Computed values

We ran RPBE on r2SCAN geometries on one impact of a neutral 35 eV Ar atom on clean Si(100)-p(2×2) with buckled dimers (launched straight down at a 0 K slab, toward a spot 0.1 Å from the highest Si atom, on a line 0.10 Å from a top Si and 1.82 Å from another Si 1.4 Å below the top) (remark: not checked against measurements; the slab is thin for this impact; not converged with the k-mesh; one trajectory, not a mean) and found that its net energy change of the relaxed slab plus any departed species at rest, relative to the pristine slab and the free projectile is 5.47 eV.